Computed values

Within PBEsol, the (001) surface of Ta4InSe4S4 (space group F-43m) (5.2 Å film) is found to have a density of states within about 0.2 eV of the Fermi level of 0.787 states/eV per atom. Neutral V_Cu (12-fold site) in Cu7Zn2 (space group P-62m) (in the zinc-rich limit, using a cell of 27 atoms) was studied in r²SCAN (remark: doubtful), where its defect formation energy equals 0.79 eV. Within PBEsol, strontium carbonate (space group P2_1/m) is found to have a mean electron mass of 1.29 electron masses. Within r²SCAN, PbSnS2(10-10) (space group P-3m1) (11.9 Å thick) (remark: doubtful: the cells may differ in a second way, such as a distortion that only some of them made, so their differences needn't come from the stated change) is found to have a calculated smallest direct gap of 1.138 eV. Within LDA, TlSe-type KInS2 (space group I4/mcm) is found to have a calculated widest gap near the Fermi level of 1.967 eV and a calculated gap between filled and empty levels of 1.967 eV. Within r²SCAN, Ge9C(100) (space group Imm2) (5.8 Å thick) is found to have a mean distance to the nearest neighbour of 2.269 Å, a distance between the film's outermost nuclei of 4.825 Å and a shortest distance between two atoms of 1.882 Å. Bi_Se (site 2 of 6) in HfPt3Se6Te2 (space group P3m1) (1 out of 18) was studied in rVV10, where its density of states within about 0.4 eV of the Fermi level equals 0.353 states/eV per atom. Ti6C5(110) (space group C2/m) (8.7 Å thick) was studied in HSE06, where its work function equals 2.58 eV. Within r²SCAN, neutral V_O (2-fold site) in NiBi2PtO6 (space group R3) (30-atom host supercell, chemical potentials taken from the elemental phases) is found to have a defect formation energy of 2.58 eV. La5Ag3(110) (space group P4/mmm) (13.3 Å thick) was studied in r²SCAN, where its work function equals 2.82 eV. Within PET-OMat-S (machine-learned potential), ZnHfN2(10-10) (space group R-3m) (9.5 Å thick) is found to have a surface energy of 1.91 J/m². Within vdW-DF3-opt1, neutral V_Cu (16-fold site) in ScCu5 (space group F-43m) (in the copper-rich limit, using a cell of 48 atoms) (remark: doubtful: it includes the strain energy of another functional's geometry) is found to have a defect formation energy of 1.34 eV. Within r2SCAN+D3(BJ)-ATM, La2InGe (space group Amm2) is found to have a density of states within about 0.2 eV of the Fermi level of 0.937 states/eV per atom and a mean Fermi velocity of 2.385 10⁵ m/s. Neutral Zn_Hg (site 1 of 2) in CdHgZnTe3 (space group P3m1) (36-atom host supercell, chemical potentials taken from the elemental phases) was studied in r²SCAN, where its defect formation energy equals -0.75 eV. Within rVV10, Sn2Ge2S3Se5 (space group Pm) is found to have a shear modulus (Hill average) of 16.32 GPa, a Young's modulus (Hill average) of 42.42 GPa and a Poisson's ratio (Hill average) of 0.300. RhCo4Ga5 (space group P4/mmm) was studied in HSE06, where its density of states within about 0.2 eV of the Fermi level equals 0.320 states/eV per atom and its largest spin moment on one atom equals 1.191 μB. A neutral vanadium-on-W antisite defect (site 2 of 2) in V2W3N5 (space group P-6m2) (40-atom host supercell, chemical potentials taken from the elemental phases) was studied in PBEsol, where its defect formation energy equals -2.58 eV. Within LDA, a neutral Se vacancy (3-fold site) in a sheet of YHSe2 (32-atom cell) (remark: doubtful) is found to have an electron affinity of 4.42 eV. Within optB86b-vdW, Hf_Ta in TiTa2W3 (space group P4/mmm) (1 out of 8) is found to have a density of states within about 0.4 eV of the Fermi level of 1.121 states/eV per atom. Within PET-OMat-S (machine-learned potential), TaW2Mo (space group P4mm) is found to have an elastic constant C44 of 93.53 GPa, a Poisson's ratio (Hill average) of 0.322, a longitudinal speed of sound in a polycrystal of 4.955 km/s, a transverse speed of sound in a polycrystal of 2.537 km/s and an elastic Debye temperature of 332.4 K. PbCdSnS3(11-20) (space group P3m1) (4.0 Å thick) was studied in r2SCAN+rVV10, where its ionization potential equals 5.27 eV. Ta_Sc (13-fold site) in Sc3Ge2 (space group R-3) (1 out of 18) was studied in PET-OMat-S (machine-learned potential), where its substitution energy equals 1.25 eV. Within OFR2, PdIn2 (space group I4/mcm) is found to have a volume of 20.1 Å³ per atom. Hf2TiMoN2(010) (space group Amm2) (11.2 Å thick) was studied in optB88-vdW, where its density of states within about 0.2 eV of the Fermi level equals 0.673 states/eV per atom.